DFT results

With BEEF-vdW, we obtain for rhombohedral cesium indium bismuth iodide (Cs2InBiI6) (R-3, rhombohedral) a calculated band gap of 1.08 eV. Calculations on CdHg3As8 (C222) with PBEsol yield a calculated band gap of 0.00 eV. With HSE06, we obtain for orthorhombic W-Al compound WAl2 (Fmmm, orthorhombic) a calculated band gap of 0.00 eV. Calculations on the (010) face of orthorhombic ScCuSnSe2Te (Cmcm, orthorhombic) (13.4 Å film) with HSE06 yield a calculated band gap of 0.41 eV. With optPBE-vdW, we obtain for tetragonal V-Pd-Cu compound V3PdCu (I4mm, tetragonal) a calculated band gap of 0.00 eV. With r²SCAN, we obtain for Sn2SeTe (Pmm2) a calculated band gap of 0.00 eV. Calculations on the (100) surface of Ti2Pd3 (Cmcm) (14.1 Å film) with HSE06 yield a calculated band gap of 0.00 eV. Calculations on the (101) face of tetragonal Ca-Cu-Zn compound CaCu4Zn2 (I4/mmm, tetragonal) (3.9 Å film) with PBEsol yield a calculated band gap of 0.00 eV. With HSE06, we obtain for the (001) face of tetragonal niobium nickel phosphide (NbNi4P2) (P42/mnm, tetragonal) (7.0 Å film) a calculated band gap of 0.00 eV. Calculations on orthorhombic palladium platinum nickel boride (PdPtNi4B2) (Amm2, orthorhombic) with HSE06 (remark: doubtful: it relaxed to a cell whose proportions differ from the given one's by over 8%) yield a calculated band gap of 0.00 eV. With HSE06, we obtain for the (100) face of tetragonal Ag-Cu-Al compound AgCu4Al2 (I4/mmm, tetragonal) (6.0 Å film) a calculated band gap of 0.00 eV. Calculations on orthorhombic Sc-Ti-Ni compound ScTiNi (Pnma, orthorhombic) with HSE06 yield a calculated band gap of 0.00 eV.